DFT results

We ran r²SCAN+rVV10 on a chromium adatom on tungsten (110) (remark: functionals disagree on its spin) and found that its shortest adatom–W bond length at the saddle point of the hop with the lowest activation energy is 2.61 Å, its height above the topmost atom of the clean surface at the saddle point of the lowest-barrier hop is 2.18 Å, its Bader charge at the saddle point of the lowest-barrier hop is 0.37 e and its magnitude of the adatom's Hirshfeld magnetic moment (spin only) at the easiest hop's transition state is 4.22 Bohr magnetons.